Simulation summary

At the PBEsol level, Ba$_2$TcO$_4$ (I4/mmm) shows a volume of 14.8 Å³/atom.